First-principles data

CsTbS2 (P63/mmc, #194); r²SCAN+rVV10 (remark: 4f moments left out); net spin moment: 0.00 Bohr magnetons per atom
BaGdCo3B3F (P4/nmm); r²SCAN; Wulff-averaged surface energy: 1.23 J m-2; Wulff area fraction of the main facet family: 53 %; ECS flatness: 2.36; elongation of the Wulff shape: 1; Wulff crystal sphericity: 0.80; ΔEf (5 nm particle): -0.839 eV atom⁻¹
Tm4MgC2S2Br2 (P-3m1), against: TiO2; G₀W₀@r²SCAN (remark: 4f levels left out); calculated fundamental band gap from G₀W₀: 1.63 eV
Ba8SnO6 (Cmcm, #63); r²SCAN; bulk modulus K: 47 GPa
PbZrSiO5 (C2/c, #15); r²SCAN; mass density: 6.12 g/cm3; ΔE vs. competing phases: 36 meV/atom; cohesive energy per atom: 6.25 eV atom⁻¹
Rb3Ga5As14 (P23, #195); r²SCAN+rVV10; rigidity modulus: 27 GPa; Young's modulus of elasticity: 66 GPa
BiAl3Te6 (P-31c, #163); r²SCAN; rigidity modulus: 6 GPa; Young's modulus of elasticity: 14 GPa
Ba3NiO4 (R-3, #148); r²SCAN+U; net spin moment: 0.00 Bohr magnetons per atom
BeZnGaAlSbAsTe2 (R3m); r²SCAN+rVV10; bulk modulus K: 60 GPa
Mn2Fe7Si3 (P-1), (011) surface; r²SCAN; γ_surf: 2.01 J m-2
Li3Ag14IBr18 (Cm, #8); r²SCAN+D4; mass density: 5.02 g/cm3; ΔE vs. competing phases: 77 meV/atom
HgZn3Te4 (I-42m, #121); r²SCAN+rVV10; rigidity modulus: 22 GPa; Young's modulus of elasticity: 56 GPa
Sr2HfO4 (Pbca, #61); r²SCAN; rigidity modulus: 58 GPa; Young's modulus of elasticity: 152 GPa
KZr2In3 (I4/mmm, #139); r²SCAN+rVV10; rigidity modulus: 7 GPa; Young's modulus of elasticity: 20 GPa
Ti5Ga2 (Imma, #74); GGA-PBEsol; net spin moment: 0.00 Bohr magnetons per atom
SrSi3O7 (P21, #4); HSE; atomic volume: 14.8 Å3/atom